Calculated properties

Compound	Symmetry	System	Functional	Remark	Result
Sr<sub>5</sub>PbSe<sub>6</sub>	No. 162	-	GAM	doubtful	electron effective mass m* 0.88 m_0
Ir<sub>7</sub>Hg	No. 225	biaxially strained by -1.5% in the (111) plane	vdW-DF-cx	-	calculated VBM–CBM gap 0.00 eV
RhSn2	Cmce	+2% uniaxial strain along [100], other dimensions held	LDA	doubtful: the average over energy may be far from the value at the Fermi level itself, and can even change the other way	D(E) averaged from about 0.4 eV below to about 0.4 eV above E<sub>F</sub> 0.390 states/eV per atom
orthorhombic SrCuO<sub>2</sub>	-	-	PBEsol	doubtful	average volume per atom 13.1 A^3/atom
Nb2V2C3	C2/m	-	PBEsol	-	average volume per atom 11.2 A^3/atom
Sr<sub>2</sub>ScAuO<sub>6</sub>	No. 225	at 6 GPa	SCAN	-	calculated E<sub>g</sub>^dir 2.263 eV
As4GeS8	F-43m	at 4.5 GPa	LAK	-	absorption edge at α = 10 μm⁻¹ 2.032 eV; 589 nm reflectivity 39.05 %; real part of the complex refractive index at 589 nm 4.229; imaginary part of the refractive index at 589 nm 0.642; real part of the complex refractive index at 193 nm 1.748; imaginary part of the refractive index at 193 nm 1.978
Co<sub>3</sub>Ru<sub>3</sub>Al<sub>5</sub>Ge	No. 35	-	LDA	doubtful: it includes the strain energy of another functional's geometry	ΔE<sub>f</sub> -0.60 eV/atom
Sr<sub>4</sub>NbSb<sub>3</sub>O<sub>14</sub>	No. 8	-	SevenNet-l3i5 (machine-learned potential)	-	average volume per atom 14.6 A^3/atom
LiBaBiICl<sub>5</sub>	No. 1	-	PBEsol	-	electron effective mass m* 0.72 m_0
Pt<sub>4</sub>AuZn<sub>3</sub>	No. 139	-	PBEsol	-	ΔE<sub>f</sub> -0.41 eV/atom
Cu<sub>2</sub>SnBi	No. 156	-	PET-OMat-S (machine-learned potential)	-	compression modulus 68 GPa
HgSn<sub>2</sub>Se<sub>3</sub>	No. 139	-	PET-OMat-S (machine-learned potential)	without LO-TO splitting	ω<sub>max</sub>(Γ) 109 cm-1
MnNi2	P21/m	-1.5% uniaxial strain along [100]	PBEsol+DMFT	-	max. long-lived d moment (PM state) 2.941 μB; largest equal-time local magnetic moment of any d shell 3.263 μB
SrCuSF	No. 129	[001] axis strained by -3.6%, remaining dimensions unchanged	HSE06	-	mean NN distance 2.424 Å; shortest Cu nearest-neighbour distance 2.407 Å; longest Cu bond length in the first coordination shell 2.407 Å
Hg<sub>4</sub>PbSe<sub>2</sub>Te<sub>3</sub>	No. 160	-	PBEsol	-	calculated VBM–CBM gap 0.00 eV
Pb<sub>2</sub>LaTaO<sub>6</sub>	No. 148	-	SevenNet-l3i5 (machine-learned potential)	without LO-TO splitting	ω<sub>max</sub>(Γ) 723 cm-1
ErNiO<sub>2</sub>	No. 166	-	MACE-MPA-0 (machine-learned potential)	not the ground state	Hill-averaged shear modulus G<sub>H</sub> 37.48 GPa; Hill-averaged Young's modulus 100.7 GPa; C11 154.9 GPa; C12 66.13 GPa; C13 69.86 GPa; C33 273.0 GPa
Sc<sub>6</sub>Zn<sub>4</sub>CdSi	No. 65	-	PBEsol	-	D(E) averaged from about 0.4 eV below to about 0.4 eV above E<sub>F</sub> 0.735 states/eV per atom; Hill-averaged shear modulus G<sub>H</sub> 43.37 GPa; Hill-averaged Young's modulus 111.2 GPa; Poisson's ratio (Voigt–Reuss–Hill average) 0.282; polycrystalline longitudinal sound velocity 5.305 km s⁻¹; transverse sound velocity v<sub>t</sub> of the polycrystalline aggregate 2.922 km s⁻¹
CdMg4S3Te2	Imm2	-	r2SCAN	-	average volume per atom 27.0 A^3/atom
Ru2SiGe	P21	-	r2SCAN	-	ΔE<sub>f</sub> -0.45 eV/atom
CdLa<sub>2</sub>MnO<sub>6</sub>	No. 148	-	rVV10	-	minimum optical phonon frequency ω<sub>min</sub> at the Γ point (imaginary modes negative) 88.92 cm-1
RbLiGeF<sub>6</sub>	No. 149	-	SevenNet-l3i5 (machine-learned potential)	-	average volume per atom 16.2 A^3/atom
SrSnN<sub>2</sub>O<sub>8</sub>	No. 12	-	r2SCAN	-	calculated E<sub>g</sub>^dir 3.350 eV